Computed values

| compound | space group | functional | remark | E_form [eV/atom] |
|---|---|---|---|---|
| Ag5Sn | C2 | DFT-HSE06 | doubtful: it includes the strain energy of another functional's geometry | 0.0 |
| Zr2Sn3S4Se6 | P3m1 | rev-vdW-DF2 | - | -0.8 |
| MgAs2O6 | P-31m | DFT-PBEsol | - | -1.7 |
| Hf3Zn2Sn | P4/mmm | optB88-vdW | - | -0.1 |